KHg2InF8 (P-1); DFT-HSE06; theoretical least direct gap 4.11 eV; theoretical band gap with spin-orbit coupling 3.80 eV; theoretical least direct gap with spin-orbit coupling 4.01 eV
AsSeCl (P21/c); DFT-HSE06; theoretical least direct gap 2.30 eV; theoretical band gap with spin-orbit coupling 1.94 eV